First-principles data

cubic perovskite PbMoO3, on the lattice of BaMoO3 by GGA-PBE => bulk elastic modulus 158 GPa